Calculated properties

rev-vdW-DF2 predicts that the decomposition CH3CH* → CH3C* + H* over Ni-terminated δ-Ni2Si(100), indexed with b < a < c has a C-H distance in the transition state (breaking bond) of 1.77 Å, a magnitude of the transition state's imaginary frequency (rigid slab) of 555 cm-1, a net Bader charge on the adsorbate in the transition state of -0.86 e and a zero-point correction to the forward barrier of -0.15 eV.

rev-vdW-DF2 predicts that the elementary step CH2C(O)O* + O* → CHC(O)O* + OH* on Ir(211) has a C-H distance in the transition state (breaking bond) of 1.47 Å, a H-O distance in the transition state (forming bond) of 1.23 Å, a magnitude of the transition state's imaginary frequency (rigid slab) of 1623 cm-1, a net Bader charge on the adsorbate in the transition state of -1.35 e and a zero-point correction to the forward barrier of -0.17 eV.

rev-vdW-DF2 gives the reaction Ru(C2H5)Cp(CO)2* → Ru(C2H4)Cp(CO)2* + H* on Ru(10-15) a C-H distance in the transition state (breaking bond) of 1.67 Å, a magnitude of the transition state's imaginary frequency (rigid slab) of 892 cm-1, a net Bader charge on the adsorbate in the transition state of -1.12 e and a zero-point correction to the forward barrier of -0.13 eV.

rev-vdW-DF2 gives the elementary step CH2C* + O* → CHC* + OH* on W(110) (remark: a lower path, on which other bonds change too, may exist) a C-H distance in the transition state (breaking bond) of 1.53 Å, a H-O distance in the transition state (forming bond) of 1.18 Å, a magnitude of the transition state's imaginary frequency (rigid slab) of 1251 cm-1, a net Bader charge on the adsorbate in the transition state of -2.09 e and a zero-point correction to the forward barrier of -0.11 eV.

rev-vdW-DF2 predicts that the elementary step C2H2* + O* → CHC* + OH* on Cu(111) has a C-H distance in the transition state (breaking bond) of 1.32 Å, a H-O distance in the transition state (forming bond) of 1.34 Å, a magnitude of the transition state's imaginary frequency (rigid slab) of 1471 cm-1, a net Bader charge on the adsorbate in the transition state of -1.31 e and a zero-point correction to the forward barrier of -0.16 eV.

rev-vdW-DF2 predicts that the reaction EtCpH* → (EtCp)* + H* on Rh(211) (EtCpH: 1-ethylcyclopentadiene) has a C-H distance in the transition state (breaking bond) of 1.55 Å, a magnitude of the transition state's imaginary frequency (rigid slab) of 824 cm-1, a net Bader charge on the adsorbate in the transition state of -0.09 e and a zero-point correction to the forward barrier of -0.13 eV.

rev-vdW-DF2 gives hydrogen transfer from adsorbed C2H2 to the N-terminated ε-TaN(10-11) surface to form adsorbed CHC a C-H distance in the transition state (breaking bond) of 1.88 Å, a magnitude of the transition state's imaginary frequency (rigid slab) of 825 cm-1, a net Bader charge on the adsorbate in the transition state of -1.49 e and a zero-point correction to the forward barrier of -0.18 eV.

rev-vdW-DF2 predicts that CCHO* dissociation to CCO* + H* at the (321) surface of molybdenum has a C-H distance in the transition state (breaking bond) of 1.58 Å, a magnitude of the transition state's imaginary frequency (rigid slab) of 913 cm-1, a net Bader charge on the adsorbate in the transition state of -1.77 e and a zero-point correction to the forward barrier of -0.17 eV.

rev-vdW-DF2 gives the elementary step CH2CHC(O)CHCHCHC* + O* → CH2CHC(O)CHCCHC* + OH* on Ni(111) a C-H distance in the transition state (breaking bond) of 1.48 Å, a H-O distance in the transition state (forming bond) of 1.24 Å, a magnitude of the transition state's imaginary frequency (rigid slab) of 1524 cm-1, a net Bader charge on the adsorbate in the transition state of -1.91 e and a zero-point correction to the forward barrier of -0.18 eV.

rev-vdW-DF2 predicts that the elementary step CHNC* + O* → CNC* + OH* on Co(0001) has a C-H distance in the transition state (breaking bond) of 1.46 Å, a H-O distance in the transition state (forming bond) of 1.26 Å, a magnitude of the transition state's imaginary frequency (rigid slab) of 1636 cm-1, a net Bader charge on the adsorbate in the transition state of -1.69 e and a zero-point correction to the forward barrier of -0.15 eV.

rev-vdW-DF2 predicts that the reaction Ru(dmbd)* → Ru(CH3C(CH)C(CH2)CH3)* + H* on Ru/Si-terminated CsCl-type RuSi(110) (dmbd: 2,3-dimethylbutadiene) has a C-H distance in the transition state (breaking bond) of 1.84 Å, a magnitude of the transition state's imaginary frequency (rigid slab) of 474 cm-1, a net Bader charge on the adsorbate in the transition state of -0.42 e and a zero-point correction to the forward barrier of -0.18 eV.